Computed values

When LiCdF3 (space group Pm-3m) is calculated with r2SCAN, the K_0 is 108 GPa.